CoCuAl6 in Pmmm, neutral copper-on-cobalt antisite, 32-atom cell by r²SCAN+rVV10 → density of states within about 0.4 eV of the Fermi energy 0.409 states/eV per atom
AuCu7Sn8 in P-3m1, neutral tin vacancy (site 3 of 4), 48-atom cell, from the pure elements by PBEsol → ΔEf 1.88 eV
CaV2O6 (calcium metavanadate) in C2/m, substitutional rhenium on the vanadium site, 16.7% Re by HSE06 (remark: doubtful) → total magnetic moment per cell 2 μB
CrAsSe in Pca2_1, neutral selenium vacancy, 24-atom cell by PBEsol+DMFT → maximum dynamically screened moment of a d shell in the paramagnetic state 3.510 μB, largest instantaneous d-shell moment m_inst 3.702 μB
Zr2V3Al in R-3m, neutral vanadium vacancy, 24-atom cell, from the pure elements by PBEsol → ΔEf 1.72 eV
TiNbAlN in P-6m2 by r²SCAN+SOC → density of states within about 0.4 eV of the Fermi energy 0.429 states/eV per atom
TiCoPtAl in I-4m2 by HISS (remark: doubtful: the average over energy may be far from the value at the Fermi level itself, and can even change the other way) → density of states within about 0.4 eV of the Fermi energy 0.095 states/eV per atom
MgZn4O5 in Immm, (010) facet, 4.3 Å film by HSE06 → ionization potential (IP) 5.85 eV
CsRbTe3 in Cc, Sb substituting for Te (5-fold site), 1 in 18 by HSE06 → theoretical largest gap near EF 0.751 eV, theoretical HOMO-LUMO gap 0.751 eV, total magnetic moment per cell 1 μB, maximum site-projected spin moment 0.357 μB
Ag3Cu7 in P4/mmm, (101) facet, 5.6 Å film by r²SCAN → γ_surf 1.49 J m-2
VPt2S3Se3 in Cm, sheet, 1 layer by HSE06+D3(BJ) → maximum site-projected spin moment 1.302 μB
Sr2MgZn in P4/mmm by MN15-L → density of states within about 0.4 eV of the Fermi energy 0.877 states/eV per atom
Sn6TeS8 in Cm by r²SCAN+rVV10 → heat of formation -0.47 eV per atom
cubic perovskite barium metastannate by PBEsol → isotropic shear modulus μ (Hill approximation) 96.70 GPa, E_Hill 239.2 GPa, VRH Poisson's ratio 0.237, longitudinal wave velocity of the polycrystalline aggregate 6.235 km s⁻¹, isotropic aggregate VS 3.663 km s⁻¹, Debye temperature ΘD from the average sound velocity 501.4 K [observed: shear modulus 99.9 GPa (cubic, ceramic, 298 K, about 95% dense), Young's modulus 244 GPa (ceramic, 298 K, 95% dense), Poisson's ratio 0.22 (ceramic, 298 K, 95% dense, derived from measured E and G), longitudinal speed of sound 6373 m/s (ceramic, 95% dense, ultrasonic pulse-echo), transverse speed of sound 3333 m/s, or 3.333 km/s (cubic, single crystal, 298 K), Debye temperature 497 K (cubic, single crystal, calorimetric)]
Ta4Pt5Zn in P4/mmm, substitutional palladium on the platinum site (site 1 of 3), 10% Pd by r²SCAN → density of states within about 0.4 eV of the Fermi energy 0.479 states/eV per atom
Ti2NbCo4Ge4 in Immm by r²SCAN → average volume per atom 13.5 A^3/atom